Calculated properties

Compound & Case & Functional & Remark & Result \\
\hline
a Ge vacancy near the interface of pseudomorphic Ge on Si(001) & 3.6 Å into the Ge from interface 1, at a site bonded to 4 Ge & TASK & one site in one model; shallow levels aren't counted & stable charge state at the Ge VBM -1 e; thermodynamically stable charge state for E_F at the Ge CBM -2 e \\
amorphous SiO2 surface with 4.1 OH groups per square nanometer & reaction O-H* + O-Zr(NEt2)3* → (O)2Zr(NEt2)2* + HNEt2 (later ligand exchange; following O-H* + Zr(NEt2)4 → O-Zr(NEt2)3* + HNEt2; the grafted Zr is bonded to one O of the surface), slab area 1.45 nm² per cell & r²SCAN+rVV10 & one patch of a glass that a learned potential made; charges from the smooth valence density & q_Bader(reacting O) at the TS -1.52 e; q_Bader(reacting H) at the TS 0.59 e; q_Bader(reacting Zr) at the TS 2.39 e; q_Bader(reacting N) at the TS -1.28 e \\